Computed values

Co_2 on hydroxylated monoclinic HfO<sub>2</sub>(-111) (2.3 terminal, 2.3 bridging OH per nm²) (lowest-energy structure found, unreacted with the surface) was studied in r²SCAN+rVV10 (remark: this method missed its lab check; the reference is hcp Co, though this method puts fcc lower), where its excess energy per atom relative to the bulk metal equals 2.21 eV.
Within r²SCAN+rVV10, Au_6/β-Si<sub>3</sub>N<sub>4</sub>(10-10), NH<sub>2</sub> density 4.5 nm⁻², NH density 4.5 nm⁻² (lowest-energy structure found, unreacted with the surface) (remark: this method missed its lab check) is found to have an excess energy per atom relative to the bulk metal of 1.05 eV, a cohesive energy per atom of the adsorbed cluster, including its bonding to the surface, vs. free atoms (positive = bound) of 2.77 eV, a splitting energy into 4-atom + 2-atom adsorbed clusters of 0.33 eV and a splitting energy into 3-atom + 3-atom adsorbed clusters of 1.53 eV.